DFT results

We ran DFT (PBE) on InPS2 (P-6m2) (remark: doubtful: it includes the strain energy of another functional's geometry) and found that its ΔH_f is 0.20 eV atom⁻¹.